Simulation summary

gaseous ZrCp(NH2), name: amido(cyclopentadienyl)zirconium
functional: B2GP-PLYP-D3(BJ)//ωB97X-D3(BJ)
remark: not checked against measurements
vertical ionization energy: 5.74 eV
adiabatic ionization energy: 5.72 eV
vertical electron affinity: 0.16 eV

gaseous ZnCl(dmp), name: chloro(3-dimethylaminopropyl)zinc
functional: PBE0-D3(BJ)//ωB97X-D3(BJ)
remark: not checked against measurements
vertical ionization energy: 8.47 eV
adiabatic ionization energy: 7.81 eV

gaseous NiOCl, name: chlorooxonickel
functional: PBE0-D3(BJ)//ωB97X-D3(BJ)
remark: not checked against measurements
vertical ionization energy: 11.16 eV
vertical electron affinity: 3.20 eV
adiabatic electron affinity: 3.18 eV
anion vertical detachment energy: 3.27 eV

gaseous ZnH(SiH3), name: hydrido(silyl)zinc
functional: CCSD(T)//ωB97X-D3(BJ)
remark: not checked against measurements
vertical ionization energy: 9.61 eV
adiabatic ionization energy: 9.05 eV
adiabatic electron affinity: 0.04 eV
anion vertical detachment energy: 0.69 eV

gaseous AlH2(OH2), name: aquadihydridoaluminium
functional: B2GP-PLYP-D3(BJ)//ωB97X-D3(BJ)
remark: not checked against measurements
vertical ionization energy: 6.70 eV
adiabatic ionization energy: 5.52 eV
adiabatic electron affinity (the anion is in loosely held pieces): 0.82 eV
anion vertical detachment energy (the anion is in loosely held pieces): 1.77 eV

gaseous CN, name: cyano radical
functional: CCSD(T)//ωB97X-D3(BJ)
remark: not checked against measurements
vertical ionization energy: 14.31 eV
vertical electron affinity: 3.84 eV
anion vertical detachment energy: 3.85 eV

gaseous InMeCl, name: chloro(methyl)indium
functional: PBE0-D3(BJ)//ωB97X-D3(BJ)
remark: not checked against measurements
vertical ionization energy: 7.97 eV
adiabatic ionization energy: 6.94 eV
vertical electron affinity: 1.58 eV
adiabatic electron affinity: 2.01 eV
anion vertical detachment energy: 2.25 eV

gaseous CClBrI, name: bromochloroiodomethyl radical
functional: r2SCAN-D4//ωB97X-D3(BJ)
remark: not checked against measurements
vertical ionization energy: 7.92 eV
vertical electron affinity: 0.83 eV
adiabatic electron affinity: 2.22 eV
anion vertical detachment energy: 3.04 eV